Simulation summary

- 4H-SiC, Be_C center, C_k site, net magnetic moment 1 μB when the charge is +3 and 0 μB when it is +2: DFT (r2SCAN) (remark: it has rearranged away from the named sites; this method missed its lab check) trap level E_t − E_v (+3/+2) 0.47 eV, trap depth E_c − E_t (+3/+2) 2.13 eV
- D0a MoNi₃, (001) top surface, in-plane current perpendicular to [100], single crystal, fully diffuse surfaces, setting with a < b: r2SCAN + a Boltzmann size-effect model (remark: not checked against measurements; its bulk resistivity comes from a calculation that missed its lab check) electrical resistivity at T = 295 K for a square cross-section interconnect line with 5 nm width 15.9 uOhm cm, electrical resistivity at T = 295 K for a square cross-section interconnect line with 10 nm width 12.9 uOhm cm, electrical resistivity at T = 295 K for a square cross-section interconnect line with 20 nm width 11.4 uOhm cm
- Mo in Im3̄m, Al solute substituting for Mo at the 71° mixed dislocation with Burgers vector 1/2⟨111⟩, b = 1/2⟨111⟩, line direction ⟨111⟩, slip plane (110), defect spacing of 8.1 Å along the line: DFT-PBEsol Al nearest-neighbour distance at the dislocation core 2.49 Å, Löwdin charge on Al at the dislocation core -0.61 e, distance of the lowest-energy site from the dislocation core centre 1.3 Å, excess Voronoi volume of the lowest-energy site, evaluated in the undecorated dislocation core -3.4 %
- the reaction IrCp(CO)2* → Ir(cyclo[CCHCHCHCH])(CO)2* + H* on Al/Ir-terminated IrAl(110): r2SCAN+rVV10//rev-vdW-DF2 (remark: the same calculation in rev-vdW-DF2 missed its lab check) forward activation barrier from the adsorbed reactant 0.62 eV, TS energy vs. gas-phase reactant -2.67 eV
- ZrO₂:Si (Pca2₁, Si on 6.25% of cation sites), stress-free, one SQS (Zr₃₀Si₂O₆₄), homogeneous switching, polar layers become spacers and spacers become polar: DFT (LDA) (remark: the same calculation in r2SCAN+rVV10 missed its lab check; real films switch at far lower fields) theoretical intrinsic coercivity from the steepest slope of the polarization-reversal path, forward 16.5 MV/cm, E_c,int from the path's maximum slope, backward direction 7.5 MV/cm
- monoclinic ZrO₂ (P21/c) alloyed with Al and Ta at 6.25% and 6.25% of the metal sites, respectively, Zr₂₈Al₂Ta₂O₆₄ SQS supercell, one configuration, matched to the polar phase's (001) plane at 0% biaxial strain, own lowest-energy orientation: DFT (LDA) (remark: not checked against measurements) mean strain-clamped static permittivity, electronic plus ionic 20.1, clamped out-of-plane static dielectric constant with the long axis normal to the film and the 2-fold axis in-plane 16.5, one third of the trace of the optical dielectric tensor 5.30, minimum principal value of the static relative permittivity tensor at fixed strain 16.4, middle principal static relative permittivity at fixed strain 21.6, largest principal static relative permittivity ε^S 22.2
- amorphous Si₃N₄, surface groups: 4.3 NH₂/nm² + 4.3 NH/nm², Mo(CO)6 adsorbed on a full inhibitor layer of butylamine (bound by BuNH2 → C4H11N*; 1.7 per nm²), less one molecule per cell,, cell footprint 1.16 nm², gas pressure set to 10 Pa: transition-state theory on rev-vdW-DF2//r2SCAN+rVV10 (remark: not checked against measurements; one patch of a glass that a learned potential made; the slab has a lower form; with estimated vibrations) log10(θ) at adsorption-desorption equilibrium for the intact molecule, 250 °C, reactions ignored -8.8
- bare Pnma-NiSi(010) (shortest cell edge along b), Cl atom (bonded to Ti, and to Si of the surface; one of 2 alike) of intact adsorbed TiCl4, adsorbed at a surface density of 0.89 × 10¹⁴ per cm²: r2SCAN ΔSCF on r2SCAN+rVV10 geometries (remark: its lab check passed, but had no case like this; the thin slab distorts; the surface is metastable, as it has a lower form; may be in another magnetic state; at best metastable, as a reacted form is lower) Cl 2p3/2 XPS peak position on a Fermi-referenced binding-energy scale calibrated with one measured line 199.07 eV